DFT-r2SCAN predicts that Cu3Au-type TiZn<sub>3</sub> has a ΔH<sub>f</sub> of -0.2 eV atom⁻¹.
r2SCAN+rVV10 predicts that orthorhombic Rb<sub>2</sub>CuSb (space group No. 63) has a ΔH<sub>f</sub> of -0.4 eV atom⁻¹.
DFT-r2SCAN gives rhombohedral Zn<sub>4</sub>Se<sub>3</sub>S (space group No. 160) a ΔH<sub>f</sub> of -0.9 eV atom⁻¹.
DFT-r2SCAN gives triclinic Li<sub>3</sub>V<sub>4</sub>O<sub>12</sub> (space group No. 1) a ΔH<sub>f</sub> of -2.4 eV atom⁻¹.
DFT-HSE06 gives triclinic Hf<sub>3</sub>SnO<sub>8</sub> (space group No. 2) a ΔH<sub>f</sub> of -3.1 eV atom⁻¹.
r2SCAN+rVV10 predicts that tetragonal Ga<sub>4</sub>GeBi<sub>2</sub>Te (space group No. 121) has a ΔH<sub>f</sub> of -0.1 eV atom⁻¹.
HSEsol gives orthorhombic AgCdAlTe<sub>3</sub> (space group No. 20) a ΔH<sub>f</sub> of -0.5 eV atom⁻¹.
r2SCANh predicts that orthorhombic Mg<sub>2</sub>CdSe<sub>3</sub> (space group No. 36) has a ΔH<sub>f</sub> of -1.3 eV atom⁻¹.
DFT-r2SCAN predicts that cubic Sc<sub>4</sub>C<sub>3</sub> (space group No. 220) has a ΔH<sub>f</sub> of -0.6 eV atom⁻¹.
DFT-r2SCAN predicts that Fe4Ge (space group I4/m) has a ΔH<sub>f</sub> of 0.0 eV atom⁻¹.
DFT-r2SCAN gives CaPtSi3 (space group I4mm) a ΔH<sub>f</sub> of -0.7 eV atom⁻¹.
r2SCAN+U gives Li3Ti2V3O10 (space group P-1) a ΔH<sub>f</sub> of -2.7 eV atom⁻¹.
optB86b-vdW gives rhombohedral Pt<sub>2</sub>Se<sub>3</sub> (space group No. 166) a ΔH<sub>f</sub> of -0.3 eV atom⁻¹.
r2SCAN+rVV10 gives Mg6AgIn3 (space group P21/m) a ΔH<sub>f</sub> of -0.1 eV atom⁻¹.
DFT-r2SCAN predicts that orthorhombic Y<sub>5</sub>Si<sub>2</sub>Sb<sub>2</sub> (space group No. 64) has a ΔH<sub>f</sub> of -1.1 eV atom⁻¹.
DFT-r2SCAN predicts that tetragonal ZnIn<sub>2</sub>SnN<sub>4</sub> (space group No. 121) has a ΔH<sub>f</sub> of -0.1 eV atom⁻¹.
r2SCAN+U predicts that Mg2CoNb2O8 (space group C2/c) has a ΔH<sub>f</sub> of -2.8 eV atom⁻¹.
r2SCAN+rVV10 gives tetragonal CaPdBi<sub>2</sub> (space group No. 129) a ΔH<sub>f</sub> of -0.6 eV atom⁻¹.
DFT-HSE06 gives monoclinic calcium carbide-III a ΔH<sub>f</sub> of 0.0 eV atom⁻¹. Experimentally, CaC2 (I4/mmm) has a formation enthalpy of -62.7 kJ/mol (298 K).
r2SCANh gives ZnHfN2 (space group P3m1) a ΔH<sub>f</sub> of -1.2 eV atom⁻¹.
vdW-DF-cx predicts that CsMgP (space group P4/nmm) has a ΔH<sub>f</sub> of -0.7 eV atom⁻¹.
DFT-r2SCAN predicts that Ir2Si (space group Pnma) has a ΔH<sub>f</sub> of -0.5 eV atom⁻¹.
rev-vdW-DF2 gives ScAl2CON (space group R-3m) a ΔH<sub>f</sub> of -1.7 eV atom⁻¹.
DFT-r2SCAN predicts that monoclinic YAl<sub>7</sub>N<sub>8</sub> (space group No. 8) has a ΔH<sub>f</sub> of -1.5 eV atom⁻¹.